{"formula": "zinc-blende indium phosphide", "sg": "F4̄3m, #216", "case": "Sn replacing In complexed with a P-site vacancy (Sn_In–V_P), lowest-energy configuration for each charge state", "xc": "hybrid DFT (HSE06)", "remark": "it may have changed its form", "transition level above the valence band top at -2% biaxial strain in the (001) plane in the most favourable orientation (+2/0) [eV]": 0.513}
{"formula": "zinc-blende ZnSe", "case": "Se-site vacancy complexed with a Zn-site vacancy (V_Se–V_Zn), lowest-energy configuration for each charge state", "xc": "hybrid DFT (HSE06)", "remark": "it may have changed its form; not checked against measurements", "transition level above the valence band top at -2% biaxial strain in the (001) plane in the most favourable orientation (+1/0) [eV]": 0.071}